Compound  Space group  Case  Functional  Remark  Relative energy of the site in a cubic-stacked layer 0.9 Å from the fault centre towards the anion-terminated face [eV]  Site energy at 1.6 Å from the fault center toward the cation face (hexagonal stacking) [eV]  Relative energy of the site in a cubic-stacked layer 3.5 Å from the fault centre towards the anion-terminated face [eV]
SiC (silicon carbide)  P6_3mc, No. 186  substitutional V on the Si site at the (3,1) single Shockley stacking fault on the (0001) plane, 4H polytype, Zhdanov numbers counted towards the Si face, charge +1, relative to its cubic site in the bulk on the polar fault's lower-energy side  HSE06 on r²SCAN geometries (VASP)  not checked against measurements; uncertain by about 0.005 eV from the potential step across the fault  0.030  0.043  0.007